Crystal; Space group; System; Functional; Remark; Highest optical phonon frequency at Γ [cm-1]
TaPt6Sn; P4/mmm; -; PBEsol; without LO-TO splitting; 177
Au12Pb3Sb; Fmm2; -; SevenNet-l3i5 (machine-learned potential); without LO-TO splitting; 143
AlZnSbO; P4/nmm; -; MACE-MPA-0 (machine-learned potential); without LO-TO splitting; 546
Sr2NiF6; Cmce; -; SevenNet-0 (machine-learned potential); without LO-TO splitting; 469
InAl2; P-3m1; -3% (0001) biaxial strain; PET-MAD-S 1.6 (machine-learned potential); without LO-TO splitting; 285
Ti2CoPt2Si4; P-3m1; -; HSE06; without LO-TO splitting; 361
CrCdO2; R-3m; -; PET-OMat-S (machine-learned potential); without LO-TO splitting; 522
Ag7Cu; R-3m; -; PET-OMat-S (machine-learned potential); without LO-TO splitting; 188
Ca3NbFe2S9; P-3m1; -; PET-OMat-S (machine-learned potential); without LO-TO splitting; 411
Mg2La2Sb2C; I4/mmm; -; PBEsol; without LO-TO splitting; 448
Co4Zn3Sn; I4/mmm; -; HSE06; without LO-TO splitting; 269
CdSnBe2Te4; C2; -; PET-MAD-S 1.6 (machine-learned potential); without LO-TO splitting; 454
Pt2Ge3; P6_3/mmc; -; PET-OMat-S (machine-learned potential); without LO-TO splitting; 197
LaRu12B6; R-3m; -; PBEsol; without LO-TO splitting; 624
Mn15Co; Cmmm; -; SevenNet-0 (machine-learned potential); "doubtful; without LO-TO splitting"; 264
C15 PuNi2; -; -; LDA; without LO-TO splitting; 321